DFT results

InGa2SbAs2(11-20) (P3m1, trigonal), 6.3 Å slab by DFT (LDA) => ionization potential 5.00 eV
WMoSeTe2S (P3m1, trigonal) by r²SCAN+rVV10 => energy of mixing from WMoSeTe3 and WMoSeS3 in the P3m1 structure 39.65 meV/atom
Fe9CoPt2 (P2/m), neutral Fe vacancy (site 6 of 6), 24-atom cell by DFT-PBEsol => density of states within about 0.4 eV of the Fermi level 0.856 states/eV per atom, spin polarisation near the Fermi level -47.52 %, net spin moment of the cell 51.33 μB, largest spin moment on one atom 2.837 μB
CaMg2 (P63/mmc, hexagonal), Ca-site Zr (Zr_Ca), on 1 of 12 sublattice sites by DFT-PBEsol => lattice constant a 6.148 Å, lattice constant c 9.896 Å, mean distance from the doped site to its 16 nearest neighbours 3.536 Å, change in volume per atom -2.270 %
GeSi2C2Sn(11-20) (P3m1, trigonal), 3.5 Å slab by DFT-PBEsol => ionization potential 5.09 eV
reidite (ZrSiO4) (I41/a), neutral Zr vacancy, 24-atom cell by DFT (r2SCAN) (remark: doubtful) => largest spin moment on one atom 0.860 μB
ZrGe3O8 (Immm), Bi substituting for Ge (site 2 of 2), 1 in 6 by vdW-DF-cx (remark: doubtful: it includes the strain energy of another functional's geometry) => substitution energy 3.25 eV
ScAg2Al(110) (Fm-3m, cubic), 4.6 Å slab by DFT-PBEsol => work function 3.99 eV
2H-InAs by MACE-MPA-0+D3(BJ) (machine-learned potential) => formation energy -0.19 eV/atom [expt.: InAs (F-43m): formation enthalpy -58.6 kJ/mol (298 K)]
YCo2B2 (I4/mmm) by DFT-PBE => lattice constant a 3.546 Å, lattice constant c 9.422 Å, density 6.402 g/cm³, mean distance to the nearest neighbour 2.176 Å, shortest distance between two atoms 1.998 Å [expt.: a = 3.561 Å (298 K)]
PtCoOSe(11-20) (R3m, rhombohedral), 4.7 Å slab by DFT-PBE => work function 5.02 eV
Hf4Al2CN (P-3m1, trigonal), neutral interstitial Al (Al_i), 32-atom supercell, elemental reference states by DFT-PBEsol => formation energy 0.41 eV
orthorhombic PdSe2 by DFT (LDA) => density of states within about 0.4 eV of the Fermi level 0.586 states/eV per atom
Mo2SSe3 (P2/m, monoclinic), ultrathin sheet, layer number N = 1 by r²SCAN+D3(BJ) => formation energy -0.74 eV/atom
rutile SnO2, O-site N (N_O), +2% biaxial strain in the (001) plane, 1/16 doping by SevenNet-0 (machine-learned potential) => substitution energy 4.44 eV
Ga3AlAs4(11-20) (P3m1, trigonal), 4.1 Å slab by DFT-PBE => mean distance to the nearest neighbour 2.433 Å, distance between the film's outermost nuclei 2.506 Å, shortest distance between two atoms 2.426 Å